DFT results

Calculations on LiC2S2 [C2/m, #12] with DFT (PBEsol) (remark: without LO-TO splitting) yield a top optical phonon of 1477 cm⁻¹.
With PET-OMat-S (machine-learned potential), we obtain for Y2PdAg [P4/mmm, #123] (remark: without LO-TO splitting) a top optical phonon of 156 cm⁻¹.
Calculations on Tl2Ga2Se3Te [R3m, #160] with HISS yield a calculated band gap of 0.72 eV.
With mBEEF, we obtain for MoTaN [P4/nmm] a density of states within about 0.2 eV of the Fermi level of 0.444 states/eV per atom.